Within HSE03, InGa3P4 (P3m1, no. 156) is found to have a calculated band gap of 1.31 eV.
Within PBE, cubic SrNbO3 is found to have a density of 5.660 g/cm³, a mean distance to the nearest neighbour of 2.200 Å, a lattice constant a of 4.063 Å and a mean distance from the Nb site to its 6 nearest neighbours of 2.031 Å. In experiments on it, a = 4.023 Å (cubic perovskite).
Within LDA, Ta2Si (ditantalum silicide) (I4/mcm, no. 140) (under biaxial strain of +1% in the (100) plane) is found to have a calculated band gap of 0.00 eV. In the lab, unstrained Ta2Si (I4/mcm) shows a band gap of 0 eV (metallic, no gap).
Within LDA, sphalerite-type cadmium selenide is found to have a shear modulus (Hill average) of 16.48 GPa, a Young's modulus (Hill average) of 45.04 GPa, an elastic constant C11 of 68.80 GPa, an elastic constant C12 of 49.74 GPa and an elastic constant C44 of 23.78 GPa. As measured, CdSe (F-43m) has a Young's modulus of 53 GPa (film, on GaSb (211)B substrate, nanoindentation). As measured, CdSe (P63mc) has a shear modulus of 15.3 GPa.